Simulation summary

Calculations on SiHCl₂_ads → SiCl₂_ads + H_ads on silicon-terminated TiSi₂(111) with the C54 structure with harmonic transition-state theory on r²SCAN+rVV10//rev-vdW-DF2 (remark: the same calculation in rev-vdW-DF2 missed its lab check on barriers) yield a log10 of the forward rate coefficient in s⁻¹ at 200 °C of 10.6, a log10 of the forward rate coefficient in s⁻¹ at 300 °C of 11.1, a log10 of the forward rate coefficient in s⁻¹ at 400 °C of 11.4 and a common logarithm of the rate constant of the back reaction in s⁻¹ per site, at 300 °C and unit coverages of 9.6.
Calculations on adsorbed atomic fluorine on the pristine α-MoO₃(010) surface (coverage of 0.77 nm⁻²) with rev-vdW-DF2//r²SCAN+rVV10 (remark: not checked against measurements) yield an E_ads (negative for stable adsorption) of -0.99 eV and an adsorption energy referenced to half a gas-phase F₂ molecule of 0.19 eV.
Calculations on the reaction [C4H11NSi]H* + RuO4 → [C4H11NSi]ORuO2(OH)* at a full inhibitor layer of bis(dimethylamino)dimethylsilane (bound by SiMe2(NMe2)2 + H* → SiC4H12N* + C2H7N; 0.7 per nm²) on methylated amorphous SiO₂ with 2.8 Si-CH₃/nm² and 1.4 OH/nm² (model of SiOCH) (at a gas pressure of 10 Pa, in a 1.45 nm² simulation cell) with transition-state theory on HSE06-D3(BJ)//r²SCAN+rVV10 (remark: not checked against measurements; its electronic state is in doubt; one patch of a glass that a learned potential made; the slab may have a lower form; with estimated vibrations) yield an Arrhenius activation energy of the reaction from the adsorbed state at 250 °C of 0.10 eV, a log10 of the forward rate constant from the adsorbed state (s⁻¹) at 250 °C of 11.5, a log10(k_rev/s⁻¹) at 250 °C of -4.1 and a log10 of the forward turnover frequency in s⁻¹ at 250 °C, neglecting the reverse reaction of 3.8.
With r²SCAN on r²SCAN+rVV10 geometries, we obtain for an O atom (bonded to C) of gaseous formaldehyde (HCHO) (single molecule in vacuum) a Bader charge on O in the ground state of -1.11 e and a Bader charge on O in the core-hole state, including the charge of the hole of -0.57 e.
Calculations on As substituting for Si at the Σ7 (321)[-111] symmetric tilt grain boundary in diamond-cubic Si (charge 0, one solute atom per 1.66 nm²) with DD-PBE0 (remark: not checked against measurements) yield a segregation energy at the most stable site, relative to a substitutional site in bulk Si (negative = favorable segregation) of -0.44 eV.
Calculations on the sodium–cadmium neutral-atom pair in isolation (lowest-energy state found, zero impact parameter, as a function of c.m. collision energy) with scalar-relativistic LDA (remark: not checked against measurements) yield a minimum approach distance at an energy of 1 eV of 2.168 angstrom, a minimum approach distance at an energy of 3 eV of 1.882 angstrom, a minimum approach distance at an energy of 10 eV of 1.542 angstrom, a minimum approach distance at an energy of 30 eV of 1.260 angstrom, a minimum approach distance at an energy of 100 eV of 0.986 angstrom and a minimum approach distance at an energy of 300 eV of 0.733 angstrom.
Calculations on CH3CH(CH3)NCH2 adsorbed on Si-terminated CoSi2(111) with rev-vdW-DF2 yield a minimum adsorbate–surface C–Si distance of 1.98 angstrom, a minimum adsorbate–surface N–Si distance of 1.86 angstrom, a minimum adsorbate–surface N–Co distance of 2.04 angstrom, a maximum C-N bond length within the adsorbate of 1.50 angstrom and a C–C bond length in the adsorbate of 1.53 angstrom.
Calculations on a Zn atom (bonded to 3 O; to 4 O without the defect; 2.72 Å from the defect) at interstitial H (charge -1; as a hydroxyl; nearest metals Ga at 2.4 Å, In at 2.5 Å, Zn at 2.6 Å, In at 2.7 Å and Zn at 2.7 Å) in a-InGaZnO₄ (cooling rate 270 K/ps) with HSE06 on r²SCAN geometries (remark: such values missed their lab check; a learned potential made the glass; it may ionize in a larger cell; metals trap two of the electrons, and in HSE06 such forms are almost never as stable as charge +1; includes a lasting rearrangement of the glass) yield a ⁶⁷Zn C_Q of -18.8 MHz.
Calculations on a vacancy of Sn beside a vacancy of S in free-standing monolayer 1T-SnS2 with HSE06 (remark: one charge is never the lowest in HSE06 (negative U); such values missed their lab check) yield a (2+/+) defect level above the top of the valence band of 1.14 eV, a (2+/+) defect level below the bottom of the conduction band of 1.38 eV, an ε(+2/+1) − E_vac of -6.30 eV, a (+/0) defect level above the top of the valence band of 1.06 eV, a (+/0) defect level below the bottom of the conduction band of 1.46 eV and an ε(+1/0) − E_vac of -6.38 eV.
Calculations on Zr-substituted perovskite CaTiO₃ (3 Zr on Ti sites per 8 formula units) (1 SQS cell, unstressed, sp. gr. P1, a_pc ≤ b_pc ≤ c_pc, monodomain, 0 K, const. strain) with LDA (remark: the same calculation in r2SCAN+rVV10 missed its lab check; the cell is polar, so this may be a frozen ferroelectric's response; r2SCAN+rVV10 overestimates undoped CaTiO3's permittivity) yield an avg. static dielectric constant κ of 76.3, a static dielectric constant ε_0 in the a direction of 88.5, a static permittivity ε_b of 92.3 and a c-axis static dielectric constant of 48.2.
Calculations on Al replacing Si in 3C-SiC [#216] (-1 charge state, 1 × 10²⁰ defects per cm³, excluding phonon scattering by free carriers) with HSE06 (partly with r²SCAN force constants) + T-matrix and Boltzmann transport (remark: the same calculation in r2SCAN missed its lab check on dopants that give free carriers; the defect's scattering is probably a little low) yield a thermal conductivity (lattice part, 200 K) of 816 W/m-K, a thermal conductivity (lattice part, 400 K) of 323 W/m-K and a thermal conductivity (lattice part, 600 K) of 203 W/m-K.
With optB88-vdW//rev-vdW-DF2, we obtain for Ni(CH₂CHCH₂) adsorbed on the (111) face of NiSi terminated by both nickel and silicon and already bearing 13.0 silicon adatoms per square nanometer (periodic surface cell of 1.16 square nanometres) (remark: the same calculation in rev-vdW-DF2 missed its lab check on clean surfaces) a formation energy, ΔE_form, using solid Ni, CH₄ gas and H₂ gas as references of 1.80 eV and a change in E_ads with respect to the pristine surface (positive = less strongly bound) of 0.56 eV.
With HSE06-D3//r²SCAN+rVV10, we obtain for BuPO3H2 adsorbed on Si0.5Ge0.5(100)-(2×1), with one H on each dimer atom (coverage 0.41 per nm², reacted: split into C4H10PO3 (on Si) and H (on Ge), 1 O-H bond opened) (remark: not checked against measurements; one random arrangement of the alloy; other products may be lower) an adsorption energy of the reacted state relative to the gas-phase molecule (negative if exothermic) of -1.17 eV.
With B3LYP-D4/C-PCM, we obtain for the 2nd TS for In-As cleavage with OH⁻(aq) as the etching species and the In(OH)₂(H₂O)-AsH₂ cluster standing in for InAs (3 further explicit waters, etchant at 1 mol/L, hydrolysis; at this point: H transfer) an In(central)–As(leaving) bond length of 4.059 angstrom and an abs(ν_imag) of 1264 cm⁻¹.
Calculations on H replacing N in β-Si₃N₄ (N(2c) site on the C_3 axis, q = 0, H off-center after relaxation, n_def = 1×10²⁰ cm⁻³) with r²SCAN + T-matrix and Boltzmann transport (remark: this method missed its lab check; this method makes the pure crystal's conductivity far too high; rough, as an atom is too loosely held to be harmonic) yield an average phonon-defect scattering rate at 2 THz due to force-constant changes only of 11 ns⁻¹, an average phonon-defect scattering rate at 3 THz due to force-constant changes only of 270 ns⁻¹, an average phonon-defect scattering rate at 4 THz due to force-constant changes only of 190 ns⁻¹, an average phonon-defect scattering rate at 6 THz due to force-constant changes only of 93 ns⁻¹, an average phonon-defect scattering rate at 8 THz due to force-constant changes only of 110 ns⁻¹ and an average phonon-defect scattering rate at 12 THz due to force-constant changes only of 90 ns⁻¹.
With harmonic transition-state theory on rev-vdW-DF2, we obtain for the surface reaction IrF₆_ads → IrF₅_ads + F_ads on Ir(111) with 7.8 × 10¹⁴ cm⁻² of preadsorbed Si (periodic surface cell of 1.03 square nanometres) (remark: this method missed its lab check on clean surfaces' barriers; the surface itself rearranges; may be too fast, as any rise to the separated fragments isn't counted; further bonds break past the saddle) a log10 of the fraction of gas-phase collisions with the surface that lead to reaction at 300 °C of 0.0.
Calculations on the removal of one surface atom as NO(g) on initially bare TiN(100) after substitution of 8.4 N/nm² by O (in-plane supercell area: 0.71 nm2) with r²SCAN+rVV10 (remark: not checked against measurements; an upper bound) yield a removal energy at the easiest site found, with any ligands taken from the surface of 9.93 eV.
Calculations on the surface reaction CH₃N(CH₂)NH₂* + O* ⟶ CH₃N(CH)NH₂* + OH* on the Ru(0001) slab with optB88-vdW//rev-vdW-DF2 (remark: not checked against measurements) yield an energy of reaction with all species adsorbed separately of 0.60 eV.
Calculations on Ga replacing Dy in C-type Dy₂O₃ (substitutional site 8a, coordination number 6 with O ligands, mean bond length at the site 2.28 Å) with r²SCAN yield a shortest Ga–O bond length, q = +2 of 1.92 angstrom, a displacement of Ga from the lattice site in charge state +2 of 0.38 angstrom, a shortest Ga–O bond length, q = +1 of 2.00 angstrom and a displacement of Ga from the lattice site in charge state +1 of 0.16 angstrom.
Calculations on the gas-phase reaction e + InH₂(AsH₃) → InH(AsH₃) + H⁺ + 2e with PBE0-D3(BJ)//ωB97X-D3(BJ) (remark: not checked against measurements) yield a minimum energy thermochemically required for the reaction at 0 K of 15.16 eV.
Calculations on a Zn atom (bonded to 2 Cl, and to 3 Cu of the surface) of intact adsorbed ZnCl2 on clean Cu(111) (surface coverage 1.14 nm⁻²) with PBEsol ΔSCF on r²SCAN+rVV10 geometries (remark: its lab check passed, but had no case like this; its calibration, in a metal, may not carry over; at best metastable, as a reacted form is lower) yield a binding energy of the Zn 2p3/2 photoemission line (zero at the Fermi level, calibrated using one measured line) of 1021.55 eV.
With rev-vdW-DF2, we obtain for HCO_ads → CO_ads + H_ads on silicon-terminated Mo₃Si(110) (remark: not checked against measurements) an energy of reaction with all species adsorbed separately of -0.52 eV.
Calculations on CH3 adsorbed on Sc/Si-terminated ScSi(010) (axes c < a < b) with r²SCAN+rVV10//rev-vdW-DF2 (remark: the same calculation in rev-vdW-DF2 missed its lab check; the program warned about an electronic state) yield an adsorption energy (negative values indicate binding) of -2.22 eV and an E_form using CH₄ gas and H₂ gas as references of 0.13 eV.
Calculations on gaseous PhNO2 (name: nitrobenzene) with ωB97M-V//ωB97X-D3(BJ) yield a VIE of 10.02 eV, an adiabatic ionization potential of 9.77 eV and an adiabatic EA of 1.06 eV.
Calculations on the decomposition of surface-bound MoOCl₄ to surface-bound MoOCl₃ and Cl on Mo(110) with 3.6 coadsorbed C₂H₅ per nm² (periodic surface cell of 1.12 square nanometres) with r²SCAN+rVV10//rev-vdW-DF2 (remark: the same calculation in rev-vdW-DF2 missed its lab check on clean surfaces' barriers; the layer rearranges into a higher form than its reference, and a lower one may exist; an adsorbed state may be short-lived; it may split as it lands) yield an activation energy from the adsorbed reactant of 0.18 eV.
With ωB97M-V//ωB97X-D3(BJ), we obtain for dissociative electron attachment to gas-phase SnFI yielding F⁻ and SnI (remark: not checked against measurements) a minimum energy thermochemically required for the reaction at 0 K of 1.61 eV.
Calculations on an O atom (neighbours In at 2.13 Å (which has 5 O), In at 2.16 Å (6 O), In at 2.22 Å (5 O), In at 2.31 Å (6 O)) in amorphous In-Ga oxide (In:Ga = 3:1) (defect-free, quenched sample 3) with LAK ΔSCF on r²SCAN geometries (remark: not checked against measurements; a learned potential made the glass) yield an O 1s core-level binding energy shift relative to the O average in the defect-free film of 0.33 eV.
With r²SCAN, we obtain for vacant O site near the boundary between non-crystalline HfO₂ and non-crystalline InGa₃Zn₂O₈ (2.5 Å into the amorphous InGa3Zn2O8 from interface 1, total charge 0, reaction: the O vacancy + H2 → 2 H on its cations) (remark: one path at one site in one model; not checked against measurements) an initial-state energy relative to the isolated neutral site and gas-phase H₂ of 0.40 eV, an E_TS − E(site⁰) − E(H₂, gas) of 1.85 eV and a ΔE_FS vs. neutral site + H₂(g) of 0.45 eV.
Calculations on the reaction CH2CHC(O)CHCHCHCH* → CH2CHC(O)CHCHCHC* + H* on Ni(111) with optB88-vdW//rev-vdW-DF2 (remark: not checked against measurements; close to its periodic image, so may depend on the cell's size) yield an energy of reaction with all species adsorbed separately of 0.01 eV.
With r²SCAN+rVV10, we obtain for an isolated slab with 6 metal-atom layers built from bulk P42/nmc ZrO₂ in the (110) orientation (Miller indices based on a 3.6 × 3.6 × 5.2 Å unit cell, relaxed in-plane lattice constants, areas taken before relaxation, unpassivated) (remark: not checked against measurements) a γ_surf (mean of both faces) of 2.04 J m-2, a ΔE vs. bulk monoclinic (P21/c) of 623.5 meV per cation, a parent bulk phase energy with the monoclinic (P21/c) bulk set to zero of 60.9 meV per cation and a magnitude of the vacuum potential step across the slab of 0.01 eV.
Calculations on an In atom (neighbours O at 2.07, 2.09, 2.20, 2.23, 2.26 and 2.30 Å; nearest metal In at 3.17 Å; 2.73 Å from the defect) at interstitial H (charge 0; as H on metal; nearest metals Zn at 1.7 Å, In at 2.5 Å, Ga at 2.6 Å, In at 2.7 Å and In at 2.7 Å) in amorphous In-Ga-Zn-O (In:Ga:Zn = 2:1:1) with HSE06 on r²SCAN geometries (remark: a learned potential made the glass; this form is never the stable one in HSE06) yield an integrated s spin density within the atom's PAW sphere of -0.002 electrons, a p-orbital spin population in the atom's PAW sphere of -0.002 electrons and a l = 2 spin population in the atom's PAW augmentation sphere of -0.001 electrons.
With PBEsol on r²SCAN+rVV10 geometries, we obtain for Hf_Zr at the 180° domain wall on (010) in polar orthorhombic Hf₀.₅Zr₀.₅O₂ (space group Pca2_1) (opposite sign of tetragonal distortion in the two domains, no polar-layer offset, local Pbca structure, cations layered along [001], defect of charge 0 at fractional coordinates (0.5, 0, 0.5) of the paraelectric parent, wall area 53 Å² per defect, oxygen crosses the cation plane as the wall moves) (remark: not checked against measurements) a ΔE‡ of the domain-wall step through the defect, easier direction of 0.771 eV, a domain-wall step barrier through the defect, harder direction of 0.777 eV, a ΔE_barrier for the DW to pass the defect, overall, easier direction of 0.772 eV, an overall DW propagation barrier across the defect site (harder direction) of 0.777 eV and a DW migration barrier, defect-free, same wall area of 0.729 eV.